Q: What does DFT-HSE06 give for rock-salt strontia (Fm-3m) (+3.6% shear deformation between [001] and [110])?
A: The calculated minimum vertical band gap is 4.824 eV.
When unstrained SrO (NaCl type, Fm-3m) is measured, the smallest direct gap is 5.79 eV (single crystal, 2 K, direct gap at X point).

Task: estimate the DFT-HSE06 result for ScAl5N6 (P31m) (on the lattice of GaAl5N6).
Answer: calculated minimum vertical band gap 5.529 eV